crystal  symmetry  system  method  remark  result
VMo2  I4/mmm  -  r2SCAN  -  average DOS within approximately ±0.2 eV of the Fermi level 0.483 states/eV per atom; mean magnitude of the group velocity on the Fermi surface 7.116 10⁵ m/s
Al<sub>3</sub>ZnCo<sub>2</sub>  P4/mmm, no. 123  (1 0 1) surface plane, 10.9 Å thin film  N12  -  average DOS within approximately ±0.2 eV of the Fermi level 0.552 states/eV per atom; spin polarization P close to the Fermi level -2.07 %; highest spin magnetic moment among all atomic sites 0.632 μB
Cr<sub>2</sub>GdSi<sub>2</sub>  I4/mmm, no. 139  (1 0 0) surface plane, 7.6 Å thin film  rev-vdW-DF2+U  doubtful  average DOS within approximately ±0.2 eV of the Fermi level 0.853 states/eV per atom; spin polarization P close to the Fermi level -5.33 %; highest spin magnetic moment among all atomic sites 6.984 μB
CuPt<sub>4</sub>Co<sub>3</sub>  P4/mmm, no. 123  -  HISS  doubtful: the cells may be in different spin or electronic states, so their differences needn't come from the stated change  average DOS within approximately ±0.2 eV of the Fermi level 0.353 states/eV per atom; spin polarization P close to the Fermi level -37.20 %; highest spin magnetic moment among all atomic sites 2.491 μB
GaNi<sub>2</sub>Sc<sub>3</sub>  P4/mmm, no. 123  (1 1 0) surface plane, 4.5 Å thin film  HSE06  doubtful  average DOS within approximately ±0.2 eV of the Fermi level 0.726 states/eV per atom
Cu<sub>2</sub>NiCo  P-6m2, no. 187  (11-20) surface plane, 7.4 Å thin film  r2SCAN  -  average DOS within approximately ±0.2 eV of the Fermi level 0.672 states/eV per atom; spin polarization P close to the Fermi level -48.95 %; highest spin magnetic moment among all atomic sites 2.088 μB
RhLaGe  C2/m, no. 12  (0 0 1) surface plane, 20.7 Å thin film  r2SCAN+SOC  -  average DOS within approximately ±0.2 eV of the Fermi level 0.473 states/eV per atom
PdPtTe<sub>3</sub>S  P3m1, no. 156  isolated sheet, 2-layer slab  r2SCAN+D3(BJ)  doubtful: the average over energy may be far from the value at the Fermi level itself, and can even change the other way  average DOS within approximately ±0.2 eV of the Fermi level 0.431 states/eV per atom
InZn<sub>3</sub>  Cmcm, no. 63  -  r2SCAN  -  average DOS within approximately ±0.2 eV of the Fermi level 0.270 states/eV per atom
BiAlS<sub>2</sub>  R-3m, no. 166  (11-20) surface plane, 8.7 Å thin film  r2SCAN+SOC  -  average DOS within approximately ±0.2 eV of the Fermi level 0.273 states/eV per atom
NpOI  P4/nmm  -  r2SCAN+D3(BJ)  doubtful  average DOS within approximately ±0.2 eV of the Fermi level 1.013 states/eV per atom; spin polarization P close to the Fermi level 100 %
Bi<sub>2</sub>Ag<sub>2</sub>Ba  P4/nmm, no. 129  (1 0 0) surface plane, 4.9 Å thin film  HSE06  doubtful  average DOS within approximately ±0.2 eV of the Fermi level 0.217 states/eV per atom
TiNiCuAl  -  (110) film, about 8 Å thick, with Ir for the outermost Al  PBEsol  -  average DOS within approximately ±0.2 eV of the Fermi level 0.832 states/eV per atom
InRu<sub>2</sub>Ta  Fm-3m, no. 225  (1 1 0) surface plane, 8.9 Å thin film  HSE06  doubtful  average DOS within approximately ±0.2 eV of the Fermi level 0.331 states/eV per atom
MgCa<sub>2</sub>Sr<sub>2</sub>  I4/mmm, no. 139  (1 1 0) surface plane, 8.8 Å thin film  optB88-vdW  doubtful  average DOS within approximately ±0.2 eV of the Fermi level 1.169 states/eV per atom
GaNi<sub>4</sub>Zr<sub>2</sub>Sb  P-3m1, no. 164  (10-10) surface plane, 10.7 Å thin film  HSE03+SOC  -  average DOS within approximately ±0.2 eV of the Fermi level 0.525 states/eV per atom
Ga<sub>2</sub>Au<sub>4</sub>Y<sub>3</sub>  C2/m, no. 12  -  HISS+SOC  -  average DOS within approximately ±0.2 eV of the Fermi level 0.381 states/eV per atom
Hf2GaC  P63/mmc  -  PBEsol  -  average DOS within approximately ±0.2 eV of the Fermi level 0.296 states/eV per atom; modulus of rigidity (Hill average) 108.4 GPa; aggregate Young's modulus Y (VRH) 261.9 GPa; elastic stiffness constant C<sub>11</sub> 311.0 GPa; elastic stiffness constant C<sub>12</sub> 77.02 GPa; elastic stiffness constant C<sub>13</sub> 77.02 GPa
Zn<sub>2</sub>Ni<sub>2</sub>Ge  P-3m1, no. 164  (10-10) surface plane, 3.4 Å thin film  r2SCAN  -  average DOS within approximately ±0.2 eV of the Fermi level 0.545 states/eV per atom
CuPd<sub>3</sub>Fe  Cmcm, no. 63  (0 0 1) surface plane, 7.7 Å thin film  HSE06  -  average DOS within approximately ±0.2 eV of the Fermi level 0.261 states/eV per atom; spin polarization P close to the Fermi level -17.83 %; highest spin magnetic moment among all atomic sites 3.793 μB
Ga<sub>8</sub>ZnNi<sub>6</sub>  R-3, no. 148  (0001) surface plane, 9.7 Å thin film  r2SCAN+rVV10  -  average DOS within approximately ±0.2 eV of the Fermi level 0.297 states/eV per atom
Zn<sub>3</sub>RhCa<sub>2</sub>  -  thin film exposing the (10-10) face, thickness: approx. 9 Å, indexing: ordered cell, substitution: Sr for outermost Ca  r2SCAN  -  average DOS within approximately ±0.2 eV of the Fermi level 0.530 states/eV per atom
CuDySi  P6<sub>3</sub>/mmc, no. 194  -  r2SCAN  -  average DOS within approximately ±0.2 eV of the Fermi level 1.415 states/eV per atom; spin polarization P close to the Fermi level -71.94 %; highest spin magnetic moment among all atomic sites 4.797 μB
CrCoP<sub>2</sub>  P2<sub>1</sub>/m, no. 11  (0 0 1) surface plane, 5.8 Å thin film  N12  -  average DOS within approximately ±0.2 eV of the Fermi level 0.798 states/eV per atom; spin polarization P close to the Fermi level -22.05 %; highest spin magnetic moment among all atomic sites 1.136 μB
In<sub>5</sub>YLa<sub>4</sub>  P4/mmm, no. 123  (1 1 0) surface plane, 8.1 Å thin film  r2SCAN+D3(BJ)+SOC  doubtful: the cell's symmetry or starting geometry may have kept it from a lower structure  average DOS within approximately ±0.2 eV of the Fermi level 1.253 states/eV per atom
WTa<sub>2</sub>  P-3m1, no. 164  -  optB88-vdW  -  average DOS within approximately ±0.2 eV of the Fermi level 0.984 states/eV per atom; mean magnitude of the group velocity on the Fermi surface 4.674 10⁵ m/s
YMn2B2  I4/mmm  (100) surface, 6.9 Å film  r2SCAN  -  average DOS within approximately ±0.2 eV of the Fermi level 0.644 states/eV per atom; spin polarization P close to the Fermi level -37.50 %; highest spin magnetic moment among all atomic sites 3.373 μB
Ge3Se4  C2/m  -  HSE06  -  average DOS within approximately ±0.2 eV of the Fermi level 0.285 states/eV per atom
Sn<sub>4</sub>Zn<sub>2</sub>Sr<sub>3</sub>  C2/m, no. 12  (0 1 0) surface plane, 9.3 Å thin film  LDA  -  average DOS within approximately ±0.2 eV of the Fermi level 0.421 states/eV per atom
Al<sub>8</sub>Ti  I4/mmm, no. 139  (1 1 0) surface plane, 12.2 Å thin film  MVS  -  average DOS within approximately ±0.2 eV of the Fermi level 0.489 states/eV per atom
D019 Ir<sub>3</sub>W  -  (10-10) surface plane, 14.3 Å thin film  LDA  doubtful  average DOS within approximately ±0.2 eV of the Fermi level 0.731 states/eV per atom
Cr2Rh3Zn  P4/mmm  (101) surface, 8.5 Å film  vdW-DF-C09  -  average DOS within approximately ±0.2 eV of the Fermi level 1.243 states/eV per atom; spin polarization P close to the Fermi level 57.39 %; highest spin magnetic moment among all atomic sites 3.683 μB